DFT results

## alpha-quartz silicon(IV) oxide, (P$_{Si}$–O$_{i}$) defect complex, charge 0, spin 1/2, about C2 symmetry, nucleus: Si with 4 O at 1.60 to 1.64 Å, 4.04 Å from the atom with the most spin, mean of 2 alike
PBEsol on HSE06 geometries results
remark: the isotropic part lacks core polarization
²⁹Si isotropic hyperfine coupling constant: 0.28 MHz
anisotropic part b of the silicon-29 hyperfine interaction (where A∥ = a + 2b): -0.24 MHz

## 4H-SiC (P63mc), B on Si's site next to a vacancy of Si, on the hexagonal site of Si and the hexagonal site of Si, net spin 2 μB at charge -1 and 3 μB at charge -2, in a metastable form at charge -1
DD-r2SCAN results
remark: may be a broken-symmetry spin state; the spin is unsure; the pair isn't bound at some charges
ε(−1/−2) − E$_{v}$: 1.93 eV
E$_{c}$ − ε(−1/−2): 1.57 eV

## F-adsorbed AlN(10$\bar{1}$0) (θ = 19.4 F/nm², initially adsorbate-free surface), 0.93 nm² supercell
r2SCAN+rVV10 results
remark: a rebuilt layer, which a real surface needn't reach
Q$_{Bader}$ (mean, before modification) of surface Al that ends up bonded to 1 added F: 2.49 e
mean atoms-in-molecules (AIM) Bader charge after the modification for surface Al having 1 added F in its coordination shell: 2.53 e
mean Al–N back-bond length before modification, for back bonds that stay intact, surface Al bonded to 1 of the added F: 1.868 angstrom
⟨d(Al–N)⟩ of the intact back bonds after modification for surface Al bonded to 1 of the added F atoms: 1.878 angstrom

## a free-standing (011) film of 8 cation layers cut from polar orthorhombic (Pca21) ZrO2, polar axis c, at -1.5% biaxial strain, with 1 × (OH⁻ added on the positive face and H⁺ added on the negative face) per 37 Å² cell
r2SCAN+rVV10 results
remark: not checked against measurements
bulk-normalized polar displacement at the slab center (component along the bulk polarization): 105 %
absolute in-plane polar displacement of the cations with respect to the anions at mid-film: 0.219 angstrom
mid-film polar displacement δ$_{z}$ (cations relative to anions, z toward the positive face): 0.228 angstrom

## Pca2₁ Hf$_{0.5}$Zr$_{0.5}$O$_{2}$ with 6.25% Lu on cation sites, compensated by vacancies on 1.56% of O sites, zero stress, single Hf$_{15}$Zr$_{15}$Lu$_{2}$O$_{63}$ SQS, lowest-energy unconstrained switching path found, 32 f.u. reversed
HSE06 on r2SCAN+rVV10 geometries results
remark: not checked against measurements
ferroelectric switching barrier: 40.0 meV per formula unit

## H diffusion toward the bulk at the Mo(110) surface, 1.8 × 10¹⁴ H atoms/cm², from the preferred subsurface site in the top 2.15 Å to the preferred site 2.15–4.3 Å deep, tunneling not included
r2SCAN+rVV10 + harmonic transition-state theory on rescaled rev-vdW-DF2 geometries and vibrations results
decadic logarithm of the 200 °C rate coefficient in s⁻¹: 10.5
decadic logarithm of the 300 °C rate coefficient in s⁻¹: 11.0
decadic logarithm of the 400 °C rate coefficient in s⁻¹: 11.3

## indium gallium zinc oxide (InGaZnO$_{4}$) (No. 10), (Sn$_{Ga}$–V$_{Ga}$) defect complex, Ga and Zn ordered in rows, charge -1, spin 1/2, about C1 symmetry, nucleus: Ga with 5 O at 1.85 to 2.21 Å, 1.88 Å from the atom with the most spin
PBEsol on HSE06 geometries results
remark: this charge is never the stable one; the isotropic part lacks core polarization
A$_{iso}$(⁶⁹Ga): -71.6 MHz
axial hyperfine coupling constant b of ⁶⁹Ga (with A∥ = a + 2b): -0.42 MHz

## IrI(CO)3 → IrI(CO)2 + CO (gas phase)
B2GP-PLYP-D3(BJ)//ωB97X-D3(BJ) results
remark: not checked against measurements
BDE(0 K): 1.66 eV

## B2 IrSc, r²SCAN geometry
r2SCAN results
average carrier speed at the Fermi level: 7.68 ×10⁵ m/s

## the gas-phase dissociation Nb(NtBu)H → Nb(NtBu) + H
ωB97M-V//ωB97X-D3(BJ) results
remark: not checked against measurements
BDE(0 K): 2.89 eV

## the reaction Ta(NH3)I3* → Ta(NH3)I2* + I* on N-terminated ε-TaN(10-11)
harmonic transition-state theory on rev-vdW-DF2 results
remark: this method missed its lab check on barriers; the saddle has no imaginary mode on a rigid slab
log10 of the rate constant of the forward reaction in s⁻¹ at 200 °C: 11.9
log10 of the rate constant of the forward reaction in s⁻¹ at 300 °C: 11.9
log10 of the rate constant of the forward reaction in s⁻¹ at 400 °C: 12.0
log10 k$_{b}$ (s⁻¹ per site, unit coverages) at 300 °C: 5.2

## gas-phase elimination of atomic chlorine from TiF$_{3}$Cl⁺ yielding TiF$_{3}$⁺
ωB97M-V//ωB97X-D3(BJ) results
remark: not checked against measurements
energy change on dissociation at 0 K: 1.31 eV

## titanium (Ti) (No. 194), randomly placed Si atoms on Ti sites, 6.2 defects per 100 lattice sites, static lattice, directionally averaged
r2SCAN + Kubo-Greenwood on PBEsol geometries results
remark: not checked against measurements
ρ$_{res}$: 115 uOhm cm
residual resistivity per unit defect concentration: 18 μΩ cm per % of sites

## clean Ru(0001) surface, reaction C2H3O2* + NH3 → AcOH + NH2* at a full inhibitor layer of acetic acid (bound by AcOH → C2H3O2* + ½ H2; 7.6 per nm²), surface cell area 1.57 nm²
RPBE//r2SCAN+rVV10 results
remark: r2SCAN+rVV10 missed its lab check on layers' densities and losses; includes a rearrangement of the surface
energy barrier with respect to the adsorbed state: 1.14 eV

## Lu3Ru2Ge3 (Cmcm), r2SCAN structure, axes a < b < c
r2SCAN with spin–orbit coupling + Boltzmann transport with a constant mean free path results
remark: not checked against measurements
transverse orbital magnetoresistance Δρ/ρ at Bλ = 100 T nm (averaged over three axes): 2.0 %
transverse orbital magnetoresistance Δρ/ρ at Bλ = 1000 T nm (averaged over three axes): 53 %
orbital magnetoresistance with field parallel to current (average of three axes, B times mean free path = 100 T nm): 0.45 %
orbital magnetoresistance with field parallel to current (average of three axes, B times mean free path = 1000 T nm): 8.7 %

## nickel monoaluminide (NiAl) (No. 221), isotropic in-plane tensile strain, (100) orientation, out-of-plane lattice spacing optimized
r2SCAN results
remark: past the first instability in r2SCAN
stored elastic energy when biaxially strained by 8%: 92.8 meV/atom
stored elastic energy when biaxially strained by 10%: 144.2 meV/atom
stored elastic energy when biaxially strained by 12%: 205.9 meV/atom
stored elastic energy when biaxially strained by 14%: 277.3 meV/atom
stored elastic energy when biaxially strained by 16%: 357.2 meV/atom
stored elastic energy when biaxially strained by 18%: 443.6 meV/atom

## HN(CH$_{3}$)$_{2}$* dissociation to N(CH$_{3}$)$_{2}$* + H* at the (111) surface of iridium
rev-vdW-DF2 results
transition-state N–H bond length for the bond being broken: 1.62 angstrom
transition-state imaginary-mode wavenumber with immobile slab atoms, sign dropped: 889 cm^-1
net Bader charge of the adsorbate at the transition state: -0.02 e
ZPE correction to E$_{a}$,fwd: -0.26 eV

## sapphire (aluminum(III) oxide), (C$_{O}$–N$_{O}$) defect complex, charge +1, spin 1, about C1 symmetry, nucleus: Al with 5 O at 1.85 to 2.02 Å and 1 N at 2.05 Å, 2.71 Å from the atom with the most spin
DD-PBE0 on HSE06 geometries results
remark: the ground state is unsure
²⁷Al quadrupolar coupling constant: 4.39 MHz
∫(ρ↑ − ρ↓) dV over the atom's Voronoi cell: 0.023 electrons

## bare W(110), (cyclopentadienyl)trimethoxohafnium adsorbed on a full inhibitor layer of bis(dimethylamino)dimethylsilane (bound by SiMe2(NMe2)2 → SiC4H12N* + C2H6N*; 1.3 per nm²), less one molecule per cell,, 1.48 nm² cell, gas at 10 Pa
transition-state theory on optB88-vdW//r2SCAN+rVV10 results
remark: not checked against measurements; with estimated vibrations
log₁₀ of the equilibrium fractional surface coverage of the undissociated molecule at 250 °C, reactions excluded: 0.0

## the gas-phase dissociative ionization e⁻ + InCl(NEt2) → InCl + NEt2⁺ (rearranged) + 2 e⁻
r2SCAN-D4//ωB97X-D3(BJ) results
remark: not checked against measurements
0 K thermochemical limit for the reaction: 5.84 eV

## elemental rhodium (Rh) (No. 225), free-standing 0.67 nm thick (110) film, 5 monolayers
PBEsol on rescaled r2SCAN geometries results
remark: not checked against measurements
excess energy with respect to bulk at 0 K: 0.717 eV atom⁻¹
excess energy per unit nominal surface area at 0 K: 2.84 J/m^2

## B in place of one Si atom in the top plane of the Si/Ti-terminated Ti5Si3(0001) surface
r2SCAN+rVV10 on rescaled rev-vdW-DF2 geometries results
remark: the same calculation in rev-vdW-DF2 missed its lab check on pure metals; the slab may have a lower magnetic state
B-on-Si defect formation energy E$_{f}$ (chemical potentials: gas-phase BH$_{3}$ − 3/2 H$_{2}$ for B, elemental solid for Si): 0.26 eV
segregation energy relative to the equivalent site 5.1 Å below the surface (negative if this site is favored): 0.03 eV

## sphalerite-type AlN with Zn and Zr occupying 4.17% and 4.17% of the cation sublattice, respectively, zero pressure, one Al$_{44}$Zn$_{2}$Zr$_{2}$N$_{48}$ SQS
r2SCAN+rVV10 results
effective coordination number of aluminum: 4.0
average bond distance of Al to its bonded neighbors: 1.893 angstrom
effective coordination number of zirconium: 4.0
average bond distance of Zr to its bonded neighbors: 2.046 angstrom
effective coordination number of zinc: 3.9
average bond distance of Zn to its bonded neighbors: 2.021 angstrom

## β-Si$_{3}$N$_{4}$(0001) surface with OH and NH densities of 6.0 and 6.0 nm⁻², respectively, MoO2Br2 adsorbed, surface cell area 1.50 nm²
transition-state theory on optB88-vdW//r2SCAN+rVV10 results
remark: not checked against measurements; the slab has a lower form
Arrhenius E$_{des}$ for intact molecular desorption at 250 °C: 0.75 eV
log10[k$_{des}$,mol (s⁻¹)] at 150 °C: 9.1
log10[k$_{des}$,mol (s⁻¹)] at 250 °C: 10.8
log10[k$_{des}$,mol (s⁻¹)] at 350 °C: 11.9
log10[k$_{des}$,mol (s⁻¹)] at 450 °C: 12.7